Simulation summary

Formula & Symmetry & System & Method & Remark & Result \\
\hline
As1 Sb1 Sn1 Zn1 & Cc & missing Zn atom (VZn) & r²SCAN+rVV10 with HSE06 band edges & further charges may be stable & charge-state transition level (0/-2) referenced to the VBM 0.08 eV; charge-state transition level (0/-2) under the CBM 0.43 eV \\
Se1 Te1 Zn2 & P-4m2 & F atom occupying a Se lattice site (FSe) & r²SCAN+rVV10 with HSE06 band edges & - & charge-state transition level (+1/-1) referenced to the VBM 1.39 eV; charge-state transition level (+1/-1) under the CBM 0.59 eV \\
Au1 Ca1 Te3 Y1 & P2$_{1}$/m & (10-1)-oriented surface, outermost layer Ca, subsurface Te, from the bulk band edges & hybrid DFT (HSE06) & - & ionization energy 4.04 eV \\
As3 Mg2 P1 Si2 & C2 & Al atom occupying a Mg lattice site (AlMg) & hybrid DFT (HSE06) & - & charge-state transition level (+1/0) referenced to the VBM 1.79 eV; donor ionization energy (+1/0) 0.04 eV \\
C$_{12}$H$_{12}$Cl$_{4}$Cu$_{2}$N$_{6}$ & C2/c & (110)-oriented surface, outermost layer H, subsurface H (out of CH$_{2}$), N, H, CH (out of CH$_{2}$), C and 2 C, from the bulk band edges & r²SCAN+rVV10 & - & ionization energy 5.39 eV \\
Sn1 Sr2 & Pnma & B atom occupying a Sn lattice site (BSn) & r²SCAN with HSE06 band edges & - & acceptor ionization energy (0/-1) 0.50 eV; charge-state transition level (0/-1) under the CBM 0.09 eV \\
Bi1 In1 Te2 & R3m & (01-12)-oriented surface, outermost layer half a layer of In, subsurface Te & r²SCAN+rVV10 & - & mean surface excess energy per unit area 0.42 J m-2; directionally averaged mean tensile surface stress f 0.1 N/m \\
diamond cubic Si & Fd-3m & Ge on Si's site next to Ge on Si's site & hybrid DFT (HSE06) & shallow levels aren't counted & q (only stable state) 0 e \\
LaCoAl4 & Pmma & (100) surface, ending in half a plane of Al over Al and LaCoAl & DFT (r2SCAN) & - & E$_{surf}$ 1.71 J m-2 \\
alpha-Al$_{2}$O$_{3}$ & - & F-O pair ($\mathrm{F_{O}}$–$\mathrm{O_{i}}$) & hybrid DFT (HSE06) & the host may rearrange around F_O–O_i(+2) & total magnetization for charge state q = +2 1 μ_B \\
B6 O18 Sr7 Zr1 & R-3 & (31-42)-oriented surface, outermost layer 2 O, subsurface O, from the bulk band edges & hybrid DFT (HSE06) & - & ionization energy 6.65 eV \\
zincblende ZnSe & - & interstitial Mo ($\mathrm{Mo_{i}}$) diffusion, 3+ charge state, unpaired electrons: 3 & hybrid DFT (HSE06) & this method missed its lab check & migration energy E$_{m}$ for 3D transport 1.55 eV \\